formula, space group, system, functional, result
Be2Mg2Se3Te, "R3m, rhombohedral", uniaxially strained by -1% along [1-100], GGA-PBEsol, strain energy per atom 0.462 meV atom⁻¹; tension-positive uniaxial stress -0.651 GPa
rubidium hexafluorobromate, "R-3m, rhombohedral", ε_biax = -1.5% in the (10-10) plane, PET-OMat-S (machine-learned potential), strain energy per atom 0.572 meV atom⁻¹; average of the two in-plane principal stresses (tension taken as positive) -0.358 GPa